Calculated properties

With HSE06+D3, we obtain for InCdSbTe (space group R3m) a formation enthalpy of -0.28 eV/atom.
With r2SCAN+rVV10, we obtain for Mg3Te2Se (space group Cc) a formation enthalpy of -1.16 eV/atom.
Calculations on Mo2ScO6 (space group P21/c) with r²SCAN yield a formation enthalpy of -2.59 eV/atom.
Calculations on Y4SrGeTe5 (space group C2/m) with HSE yield a formation enthalpy of -1.57 eV/atom.
With r²SCAN, we obtain for Zn2Pd2Sr (space group I4/mmm) a formation enthalpy of -0.59 eV/atom.
With r²SCAN, we obtain for Sn4Au3Rb (space group P4/mmm) a formation enthalpy of -0.18 eV/atom.
Calculations on Sc2CaTe3 (space group P-3m1) with r2SCAN+rVV10 yield a formation enthalpy of -1.49 eV/atom.
Calculations on GaPd2La (space group Pnma) with r²SCAN yield a formation enthalpy of -0.90 eV/atom.